Within PBEsol (partly with r2SCAN force constants) + T-matrix and Boltzmann transport, Hf replacing Si in zinc-blende GeSi (ordered structure, neutral charge state, defect concentration 1×10²⁰ cm⁻³) (remark: the same calculation in r2SCAN missed its lab check; from a small supercell, whose images affect the defect strongly; the real, disordered material conducts heat much less well) is found to have a κ_lat at room temperature with the defects modeled as pure mass disorder of 41.7 W m⁻¹ K⁻¹ and a lattice thermal conductivity at room temperature with defect scattering from force-constant changes only of 34.1 W m⁻¹ K⁻¹.
Within r2SCAN + T-matrix and Boltzmann transport, F on Si's site in diamond cubic Si (Fd-3m) (neutral, 1 unpaired electron, F relaxed off the site, like an interstitial beside a vacancy, 1e20 defects/cm³) (remark: this method missed its lab check; leaves out scattering by the defect's spin or reorientation; rough, as its spin state depends on the k-points; rough, as an atom is too loosely held to be harmonic) is found to have a κ_lat at room temperature with the defects modeled as pure mass disorder of 157 W m⁻¹ K⁻¹ and a lattice thermal conductivity at room temperature with defect scattering from force-constant changes only of 48.1 W m⁻¹ K⁻¹.
Within PBEsol (partly with r2SCAN force constants) + T-matrix and Boltzmann transport, Co on C's site in 4H-SiC (P63mc) (4H polytype, quasi-cubic (k) C site, charge -1, Co relaxed off the site, like an interstitial beside a vacancy, no free-carrier scattering, averaged over directions) (remark: the same calculation in r2SCAN missed its lab check on dopants that give free carriers; the defect's scattering is probably a little low; from a small supercell, whose images affect the defect strongly) is found to have a lattice contribution to the thermal conductivity at room temperature with 1 × 10¹⁷ defects per cm³ of 421 W m⁻¹ K⁻¹, a lattice thermal conductivity at room temperature for a defect concentration of 1 × 10¹⁸ cm⁻³ of 393 W m⁻¹ K⁻¹, a phonon thermal conductivity at room temperature and a defect density of 1 × 10¹⁹ cm⁻³ of 281 W m⁻¹ K⁻¹ and a k_ph (300 K, defect conc. 1e20 cm⁻³) of 131 W m⁻¹ K⁻¹.
S on P's site in zinc-blende InP (F-43m) (charge +1, no free-carrier scattering, 1e20 defects/cm³) was studied in HSE06 (partly with r2SCAN force constants) + T-matrix and Boltzmann transport (remark: the same calculation in r2SCAN missed its lab check on dopants that give free carriers; the defect's scattering is probably a little low), where its 300 K lattice thermal conductivity with phonon MFPs boundary-limited to 20 nm equals 4.72 W m⁻¹ K⁻¹, its 300 K lattice thermal conductivity with phonon MFPs boundary-limited to 100 nm equals 12.4 W m⁻¹ K⁻¹ and its 300 K lattice thermal conductivity with phonon MFPs boundary-limited to 1000 nm equals 29.5 W m⁻¹ K⁻¹.